As2 Bi1 Y3 in P-3m1, (10-10) surface plane, 7.2 Å film / DFT-r2SCAN / ionization potential (IP) 3.99 eV
InGa3N3As in Cm, (010) surface, 5.2 Å film / DFT-HSE06 / ionization potential (IP) 5.71 eV